Crystal, Space group, Case, Functional, Remark, Work function [eV]
Sc₃CoCu₂(101) slab, "P4/mmm, No. 123", slab thickness = 9.0 Å, MS-B86bl, -, 3.29
ZrMnGe₂(101) slab, "P4/nmm, No. 129", slab thickness = 10.4 Å, r2SCAN meta-GGA, -, 4.69
Ti₂Te₂P, "R3̄m, No. 166", "ultrathin sheet, 1L", rev-vdW-DF2, -, 5.13
Au₃Ag₅(100) slab, "I4̄m2, No. 119", slab thickness = 8.1 Å, r2SCAN meta-GGA, -, 4.36
Pd₅Sn, -, "(110) thin film, approx. thickness: 9 Å, orientation: {111} (parent cubic basis), substitution: Pt for outermost Pd", HSE06 hybrid DFT, -, 5.38
Rh₂Ga₂Ge(101̄0) slab, "P3̄m1, No. 164", slab thickness = 7.2 Å, DFT (PBEsol), -, 4.64
ScAlGe, Cmcm, "(100) surface, 7.9 Å film", DFT (PBEsol), -, 3.92
Sc6RuGe2, P-62m, "(10-10) surface, 6.2 Å film", DFT (PBEsol), -, 3.17
Y₄C₂Te(112̄0) slab, "R3̄m, No. 166", slab thickness = 9.2 Å, DFT (PBEsol), -, 3.19
CoGaGe(110) slab, "F4̄3m, No. 216", slab thickness = 11.8 Å, r2SCAN meta-GGA, -, 4.69
ScAuAg(110) slab, "I4mm, No. 107", slab thickness = 7.4 Å, r2SCAN meta-GGA, -, 4.11
tantalum dihydride, -, "(111) thin film, roughly 10 angstroms thick", DFT (PBEsol), -, 4.23
Sc6TaO12, R-3, "(10-11) surface, 11.8 Å film", r²SCAN+rVV10, -, 6.86
CuGePSe, R3m, "(11-20) surface, 5.8 Å film", r2SCAN meta-GGA, -, 5.42
TiAg₄(100) slab, "I4/m, No. 87", slab thickness = 9.6 Å, vdW-DF-cx, -, 4.23
Co2P2O7, C2/m, "(110) surface, 5.0 Å film", DFT (PBEsol), -, 5.58
Rh₂In₃, -, "(0001) thin film, thickness of about 11 Å, with substitution of the outermost In by Al", r2SCAN meta-GGA, -, 4.68
PdAu₈(110) slab, "I4/mmm, No. 139", slab thickness = 18.2 Å, HSE06 hybrid DFT, -, 5.09
Ca3Mg2Ga4, C2/m, "(110) surface, 12.4 Å film", DFT (PBEsol), -, 3.26
SnAsTe₃, "R3m, No. 160", "ultrathin sheet, 1L", r²SCAN+rVV10, -, 5.01
La₂PdCuGe₂(112̄0) slab, "P6̄m2, No. 187", slab thickness = 8.6 Å, HSE06 hybrid DFT, -, 3.89
CTa₂, -, "(112̄0) thin film, thickness of about 8 Å, with substitution of the outermost Ta by Cr", DFT (PBEsol), -, 4.27
Cr2Mn, P-3m1, "(0001) surface, 12.2 Å film", HISS, doubtful, 4.24
MgSc₂Au₄In, -, "(112̄0) thin film, approx. thickness: 12 Å, orientation: {110} (parent cubic basis), substitution: Sn for outermost In", optB88-vdW, -, 4.29
Ti₂Au₂C(112̄0) slab, "R3̄m, No. 166", slab thickness = 10.6 Å, HISS, -, 3.86
La2Ni2Ag, P4/mbm, "(101) surface, 11.8 Å film", HSE06 hybrid DFT, -, 2.70
TaW3Mo8, Immm, "(001) surface, 4.7 Å film", MS-B86bl, -, 3.70
MgLaCu2Ga2, P-3m1, "(11-20) surface, 8.5 Å film", r2SCAN meta-GGA, -, 3.82
Ti₆Pb₂O(101̄0) slab, "P3̄m1, No. 164", slab thickness = 10.3 Å, r²SCAN+rVV10, -, 4.15
Pd₆SiSb₂(101̄0) slab, "P6̄2m, No. 189", slab thickness = 18.1 Å, DFT (PBEsol), -, 4.70
Ti₄Mo₃(101̄1) slab, "R3̄m, No. 166", slab thickness = 11.3 Å, DFT (PBEsol), -, 3.30
AgCu, P4/nmm, "(100) surface, 7.1 Å film", vdW-DF-C09, -, 4.12